Compound; Symmetry; Case; Functional; Remark; Average electron effective mass [m₀]
CdMnS2; No. 8; +2.4% uniaxial strain along [100], other dimensions held; PBE; -; 0.23
ordered Zr0.5Hf0.5O2; No. 11; on the lattice of ZrTiO4; PBE; doubtful; 1.58
CsCl-type CsAu; Pm-3m; at 2 GPa; LDA; -; 0.21
Na2NiAlF7; No. 74; -; PBEsol; doubtful; 4.37
ordered W0.5Mo0.5O3; No. 11; +1% biaxial strain in the (001) plane; rev-vdW-DF2; -; 0.60
Ba2NdPaO6; Fm-3m; -; PBEsol; -; 1.99
Pb2ZrTiO6; Pmm2; +2.4% biaxial strain in the (010) plane, other dimensions held; PBE; doubtful; 0.55
Al2PAs; P3m1; +3.6% shear strain between [1-100] and [0001]; PBEsol; doubtful; 0.32
beta-bismuth arsenate; -; +2% biaxial strain in the (001) plane; PBE; -; 0.56
Y2HfTiO7; Cm; -; PW91; doubtful; 4.19
ordered Ba0.5Sr0.5ZrO3; No. 38; +2.4% uniaxial strain along [001]; AM05; -; 0.53
NaBiO2; R-3m; -; PBEsol; -; 0.33
Cs2PtH3F3; No. 42; -; optB88-vdW; -; 2.13
ordered Mg0.5Cd0.5SnO3; No. 146; +1.5% biaxial strain in the (10-10) plane; PBEsol+D3; -; 0.21
aluminum monoselenide (AlSe); -; nanosheet, +1.5% uniaxial strain along a shortest lattice vector, other dimensions held; LDA; -; 0.34
In4GeO8; No. 12; -; LDA; -; 0.20
Li2NbAsO6; No. 146; -; r2SCAN; -; 1.10
NaTa3O8; Pmmn; -; PBEsol; -; 1.05
LaScO3; P3m1; at 4 GPa; rSCAN; -; 1.00
InGaO3; P63/mmc; -1.6% biaxial strain in the (0001) plane; LDA; -; 0.22
ordered In0.25Ga0.25Al0.5N; No. 111; -; PBEsol; -; 0.21
Tl5RbCl5Br; Pmmm; -2.4% biaxial strain in the (001) plane, other dimensions held; PBE; -; 0.36
Cd2WMoO8; P2; -2.4% uniaxial strain along [001]; PBEsol; doubtful; 1.92
ordered Na0.25Cs0.75H; No. 47; -; PBE; -; 0.49